At the GGA-PBEsol level, the (110) surface of CdSn4Te5 [I4] (20.9 Å film) shows a surface energy γ of 0.32 J m⁻².
According to HSE, TaW2 [P6_3/mmc, #194] has an average DOS within approximately ±0.4 eV of the Fermi level of 0.552 states/eV per atom, a modulus of rigidity (Hill average) of 104.4 GPa, a Hill Young's modulus E_H of 278.2 GPa, a stiffness matrix element C11 of 443.2 GPa, a stiffness matrix element C12 of 198.2 GPa and a stiffness matrix element C13 of 194.6 GPa.
According to HISS, the (11-20) facet of LaPSZn [R-3m, #166] (t_film = 4.3 Å) has a calculated direct band gap of 2.822 eV.
At the HSEsol level, a slab cut parallel to the (100) plane of Pd2Si2Y (thickness ≈ 8 Å, Au substituted for the outermost Pd) (remark: doubtful) shows an average DOS within approximately ±0.2 eV of the Fermi level of 0.375 states/eV per atom.